AgIrMo₅Ti (space group Pmm2) | HSE06 | density of states within about 0.4 eV of the Fermi level 0.710 states/eV per atom
Heusler Fe₂MnSi | r2SCAN | density of states within about 0.4 eV of the Fermi level 0.722 states/eV per atom | spin polarisation near the Fermi level 93.95 % | largest spin moment on one atom 2.828 μB
GaAl₅Ag₃Pd₃La₃ (space group P2), far pair | PBEsol | density of states within about 0.4 eV of the Fermi level 0.662 states/eV per atom | interaction energy of the pair (negative for attraction) 0.011 eV
GaSrSi (space group I4₁md) | vdW-DF2 | density of states within about 0.4 eV of the Fermi level 0.444 states/eV per atom
V5RuGe2 (space group P-4m2), Pd substituting for Ru, 1 in 4 | vdW-DF-cx | density of states within about 0.4 eV of the Fermi level 0.687 states/eV per atom
SnGe (space group Cm), neutral Sn vacancy (next to 3 Ge and 1 Sn), 36-atom cell | BEEF-vdW (remark: doubtful: a label or description may not fit the structure that was computed) | density of states within about 0.4 eV of the Fermi level 0.237 states/eV per atom
In₃Ag₆Au₅ (space group P3m1), Sn_In defect (site 3 of 3), 16.7% Sn | HSE06 | density of states within about 0.4 eV of the Fermi level 0.234 states/eV per atom
AlAuTa₂ (space group P4/mmm), In_Al defect, 1 in 8 | PBEsol | density of states within about 0.4 eV of the Fermi level 0.578 states/eV per atom
InPtMg₂Sr (space group I4mm), Hg_In defect, 1 in 5 | HSE06 | density of states within about 0.4 eV of the Fermi level 0.444 states/eV per atom
Nb₅S₄ (space group I4/m), Te_S defect, 1 in 12 | HSE06 | density of states within about 0.4 eV of the Fermi level 0.371 states/eV per atom
Al₃W₆NbTa₂ (space group Immm) | r2SCAN | density of states within about 0.4 eV of the Fermi level 0.879 states/eV per atom | shear modulus (Hill average) 47.26 GPa | Young's modulus (Hill average) 132.5 GPa | highest zone-centre vibration of the computed cell 318.2 cm⁻¹ | Poisson's ratio (Hill average) 0.402 | longitudinal speed of sound in a polycrystal 4.521 km/s
Cr₃Ta₄ (space group Cmmm), W_Ta defect (15-fold site), 1 in 16 | HISS | density of states within about 0.4 eV of the Fermi level 0.542 states/eV per atom
Sn₂ZrSc₃N₂ (space group P3m1), Nb_Zr defect, 1 in 4 | PBEsol | density of states within about 0.4 eV of the Fermi level 0.381 states/eV per atom
Zr₃S (space group P1), Arᵢ⁰ defect, 32-atom cell | r2SCAN | density of states within about 0.4 eV of the Fermi level 0.711 states/eV per atom
L12 Pt₃Ti, Ba_Ti defect, 1 in 8 | PBEsol+SOC (remark: doubtful) | density of states within about 0.4 eV of the Fermi level 0.436 states/eV per atom
GaPt₆Hf (space group P4/mmm), V_Hf⁰ defect, 32-atom cell | r2SCAN | density of states within about 0.4 eV of the Fermi level 0.586 states/eV per atom